{"formula": "Ba1 Pb1 Te2", "sg": "R-3m", "xc": "hybrid DFT (HSE06)", "calculated smallest direct gap [eV]": 2.233}
{"formula": "barium magnesium fluoride (BaMgF4)", "sg": "Cmc2_1", "xc": "DFT (r2SCAN)", "formation energy [eV per atom]": -4.02}
{"formula": "ordered Ba0.5Sr0.5Y2O4", "sg": "F-43m", "xc": "DFT (r2SCAN)", "volume [Å³ per atom]": 17.2}
{"formula": "Au3NbSe3Te", "sg": "R3m", "xc": "DFT (PBEsol)", "formation energy [eV per atom]": -0.29}
{"formula": "InPS", "sg": "P21/m", "xc": "AM05", "volume [Å³ per atom]": 20.3}
{"formula": "zinc-blende boron phosphide", "case": "(111) biaxial strain, ε = -2.4%", "xc": "SOGGA", "energy relative to the unstrained cell [meV/atom]": 20.23, "mean in-plane stress, positive in tension [GPa]": -12.16}
{"formula": "Br3 Cl2 In2 Tl3", "sg": "Cm", "case": "(001) biaxial strain, ε = -1.2%", "xc": "DFT (PBEsol)", "lowest optical phonon at the zone centre (negative if imaginary) [cm⁻¹]": 26.43}
{"formula": "Cu1 Mo1 Nb1 Ti1", "sg": "F-43m", "case": "(001) biaxial strain, ε = +1%", "xc": "DFT (PBEsol)", "density of states within about 0.2 eV of the Fermi level [states/eV per atom]": 0.993, "mean Fermi velocity [10⁵ m/s]": 3.351, "energy relative to the unstrained cell [meV/atom]": 1.367, "mean in-plane stress, positive in tension [GPa]": 1.592}
{"formula": "Fe1 Mn1 O3", "sg": "R3", "xc": "hybrid DFT (HSE06)", "remark": "doubtful", "calculated band gap [eV]": 2.05}
{"formula": "ordered Mg0.75Hg0.25S", "sg": "Cmmm", "case": "+1.8% [100]/[010] shear strain", "xc": "DFT (PBEsol)", "remark": "without LO-TO splitting", "highest zone-center phonon frequency [cm⁻¹]": 320}
{"formula": "Bi1 K1 S1 Te1", "sg": "R3m", "xc": "hybrid DFT (HSE06)", "calculated smallest direct gap [eV]": 2.072}
{"formula": "C3 Y4", "sg": "I-43d", "xc": "DFT (r2SCAN)", "volume [Å³ per atom]": 17.5}